Computed values

amorphous InGaZnO4 of low density (5.53 g/cm³), Zn atom (bonded to 5 O; 3.67 Å from the defect) at interstitial H (charge +1; as a hydroxyl; nearest metals In at 2.6 Å, In at 2.6 Å, Zn at 2.8 Å, Ga at 3.0 Å and Ga at 3.0 Å)
functional: HSE06 on r²SCAN geometries
remark: such values missed their lab check; a learned potential made the glass
⁶⁷Zn quadrupolar coupling constant C_Q: -12.5 MHz

Ru (ruthenium metal), substitutional Cr (Cr_Ru)
functional: GGA-PBEsol
remark: this method missed its lab check
lowest principal elastic dipole moment (positive sign: defect expands the lattice): -4.0 eV
middle principal value of the elastic dipole tensor Pij (positive = expands the crystal): -3.9 eV
largest principal value of the elastic dipole tensor (positive for lattice expansion): -3.9 eV